DFT results

tetragonal CaMnGe in P4/nmm, No. 129 / r²SCAN+rVV10 / mass density 4.40 g/cm³ / E_coh 3.87 eV atom⁻¹
tetragonal ThRhGe in I4₁md, No. 109 / DFT-PBEsol / mass density 10.78 g/cm³ / electronic density of states at the Fermi level N(EF) 0.82 per eV per atom